{"formula": "amorphous InGaZnO4 (cooled at 3 K/ps)", "case": "In atom (bonded to 5 O; 3.73 Å from the defect) at an O vacancy holding two H (charge +2; as one H on metal and a hydroxyl; the missing O was bonded to 3 Ga; nearest metals Ga at 1.6 Å, Ga at 2.1 Å, Ga at 2.7 Å, Ga at 2.9 Å and In at 3.4 Å)", "xc": "HSE06 on r²SCAN geometries", "remark": "such values missed their lab check, which had only other elements; a learned potential made the glass; includes a lasting rearrangement of the glass", "C_Q (e²qQ/h) of ¹¹⁵In [MHz]": -233}